Calculated properties

Q: What does PBEsol+SOC give for a zinc atom occupying a cobalt lattice site in CsCo2Se2 in No. 139 (25% Zn doping) (remark: doubtful: the result may owe much to the strain of another method's geometry)?
A: The net spin moment of the cell is 6.951 μB, the largest spin moment on one atom is 1.979 μB and the largest orbital moment on one atom, in size is 0.189 μB.

Task: estimate the r²SCAN result for a neutral aluminum antisite on the arsenic site (site 4 of 4) in GaAl7As4Sb4 in No. 160 (periodic cell with 48 atoms) (remark: doubtful: the moment doesn't fit the electron count, so bands are partly filled on this k-mesh).
Answer: net spin moment of the cell 1.75 μB and largest spin moment on one atom 0.133 μB

Task: estimate the r²SCAN+rVV10 result for a chromium atom occupying a molybdenum lattice site (next to 3 Se and 3 Te) in a sheet of TaMoSe3Te (1/6 substitution).
Answer: net spin moment of the cell 0.005 μB and largest spin moment on one atom 2.433 μB

Q: What does GGA-PBEsol give for Te substituting for Br in a sheet of RhBr3 (1 in 24)?
A: The net spin moment of the cell is 1 μB and the largest spin moment on one atom is 0.339 μB.

Task: estimate the rev-vdW-DF2 result for Ta substituting for Pd in L12 FePd3 in Pm-3m (1 in 24) (remark: doubtful).
Answer: net spin moment of the cell 30.42 μB

Q: What does r²SCAN+D3(BJ) give for a germanium atom occupying an indium lattice site (site 4 of 8) in In4TeSe2S in No. 6 (1/16 substitution) (remark: doubtful: the moment doesn't fit the electron count, so bands are partly filled on this k-mesh)?
A: The net spin moment of the cell is 0.556 μB and the largest spin moment on one atom is 0.088 μB.

Task: estimate the LDA result for an aluminum atom occupying an iron lattice site (site 1 of 2) in Cs6Fe2O5 in No. 8 (1/4 substitution).
Answer: net spin moment of the cell 3.003 μB and largest spin moment on one atom 3.199 μB

Q: What does LAK give for a neutral Mg-on-In antisite (site 2 of 2) in MgIn2SnO6 in R3 (40-atom cell)?
A: The net spin moment of the cell is 0.992 μB and the largest spin moment on one atom is 0.082 μB.

Q: What does GGA-PBEsol give for a silicon atom occupying an arsenic lattice site (7-fold site) in CaAs2 in No. 62 (1/16 substitution) (remark: doubtful)?
A: The net spin moment of the cell is 0.406 μB and the largest spin moment on one atom is 0.051 μB.

Task: estimate the B3LYP result for the neutral antimony vacancy in cubic double perovskite Sr2AlSbO6 (periodic cell with 40 atoms) (remark: doubtful).
Answer: net spin moment of the cell 5 μB

Q: What does r²SCAN+rVV10 give for a fluorine atom occupying an oxygen lattice site (5-fold site) in Rb3FeO3 in No. 12 (1/12 substitution)?
A: The net spin moment of the cell is 1 μB and the largest spin moment on one atom is 3.669 μB.

Q: What does r²SCAN+rVV10 give for P substituting for Se (site 1 of 6) in Cd4GeSe6 in Cc (1 in 24)?
A: The net spin moment of the cell is 1 μB and the largest spin moment on one atom is 0.407 μB.

Task: estimate the r²SCAN result for the neutral aluminum vacancy (next to 4 P) in InAl3P2As2 in No. 115 (periodic cell with 32 atoms) (remark: doubtful).
Answer: net spin moment of the cell 0.155 μB and largest spin moment on one atom 0.027 μB

Task: estimate the GGA-PBEsol result for H substituting for O (site 3 of 4) in BaTeO4 in P21/c (1 in 32).
Answer: net spin moment of the cell 1 μB and largest spin moment on one atom 0.171 μB

Q: What does r²SCAN give for a neutral cobalt antisite on the strontium site in Sr2CoGe2O7 in No. 113 (periodic cell with 48 atoms)?
A: The net spin moment of the cell is 15 μB and the largest spin moment on one atom is 2.582 μB.

Task: estimate the r²SCAN+D3(BJ) result for Sn substituting for As in H6AsNO4 in I-42d (1 in 4).
Answer: net spin moment of the cell 1 μB

Q: What does MS0 give for a gold atom occupying a zinc lattice site in Ag2ZnSiO4 in No. 7 (1/4 substitution)?
A: The net spin moment of the cell is 1 μB and the largest spin moment on one atom is 0.283 μB.

Task: estimate the r²SCAN+rVV10 result for a neutral sulfur antisite on the germanium site in GeSH2 in No. 8 (periodic cell with 36 atoms).
Answer: net spin moment of the cell 2 μB and largest spin moment on one atom 0.516 μB

Task: estimate the GGA-PBEsol result for an antimony atom occupying a vanadium lattice site in Cs2VBr6 in No. 225 (1/4 substitution).
Answer: net spin moment of the cell 2 μB and largest spin moment on one atom 0.945 μB

Task: estimate the r²SCAN result for a tungsten atom occupying a germanium lattice site in GeAs2Te4 in No. 166 (1/4 substitution) (remark: doubtful: the moment doesn't fit the electron count, so bands are partly filled on this k-mesh).
Answer: net spin moment of the cell 3.304 μB and largest spin moment on one atom 2.228 μB

Task: estimate the rVV10 result for Al substituting for Sn in SnGeO2 in P4/nmm (1 in 8) (remark: doubtful: the moment doesn't fit the electron count, so bands are partly filled on this k-mesh).
Answer: net spin moment of the cell 0.852 μB and largest spin moment on one atom 0.059 μB

Task: estimate the r²SCAN result for a molybdenum atom occupying a zirconium lattice site in zircon-type ZrSiO4 (1/6 substitution).
Answer: net spin moment of the cell 2 μB and largest spin moment on one atom 1.406 μB

Task: estimate the r²SCAN result for the neutral oxygen vacancy (site 2 of 3) in barium uranate in No. 57 (periodic cell with 24 atoms).
Answer: net spin moment of the cell 1.999 μB and largest spin moment on one atom 0.650 μB

Q: What does r²SCAN give for a chromium atom occupying a vanadium lattice site in Ca3VN3 in No. 63 (1/4 substitution)?
A: The net spin moment of the cell is 1 μB and the largest spin moment on one atom is 0.767 μB.

Task: estimate the r²SCAN+D4 result for a silver atom occupying a zinc lattice site (site 3 of 4) in BeZn4S3Te2 in No. 160 (6.25% Ag doping) (remark: doubtful: the moment doesn't fit the electron count, so bands are partly filled on this k-mesh).
Answer: net spin moment of the cell 0.556 μB and largest spin moment on one atom 0.087 μB

Task: estimate the HSE12 result for a manganese atom occupying a titanium lattice site in Tl2InTiCl6 in No. 148 (1/4 substitution).
Answer: net spin moment of the cell 7 μB and largest spin moment on one atom 4.609 μB

Task: estimate the r²SCAN result for the neutral cadmium vacancy (site 2 of 2) in CdZnS2 in No. 25 (periodic cell with 24 atoms) (remark: doubtful: the moment doesn't fit the electron count, so bands are partly filled on this k-mesh).
Answer: net spin moment of the cell 1.681 μB and largest spin moment on one atom 0.315 μB

Task: estimate the GGA-PBEsol result for a calcium atom occupying an indium lattice site in delafossite silver indium oxide in No. 166 (1/7 substitution) (remark: doubtful: the moment doesn't fit the electron count, so bands are partly filled on this k-mesh).
Answer: net spin moment of the cell 0.768 μB and largest spin moment on one atom 0.057 μB

Q: What does SOGGA11 give for a hafnium atom occupying a vanadium lattice site in Nb2VPt in No. 131 (1/8 substitution) (remark: doubtful: the cells may be in different spin or electronic states, so their differences needn't come from the stated change)?
A: The net spin moment of the cell is 0.005 μB.

Q: What does r²SCAN+D3(BJ) give for a mercury atom occupying an indium lattice site in weberite-type MgAg2InF7 (1/4 substitution)?
A: The net spin moment of the cell is 1 μB and the largest spin moment on one atom is 0.338 μB.

Q: What does GGA-PBEsol give for a nitrogen atom occupying an oxygen lattice site (site 1 of 3) in Rb2NaMnO4 in No. 11 (1/16 substitution)?
A: The net spin moment of the cell is 7 μB and the largest spin moment on one atom is 1.441 μB.

Task: estimate the r²SCAN+rVV10 result for a neutral cobalt antisite on the antimony site (9-fold site) in Nb4Co5Sb5 in No. 82 (periodic cell with 28 atoms).
Answer: net spin moment of the cell 4 μB and largest spin moment on one atom 2.237 μB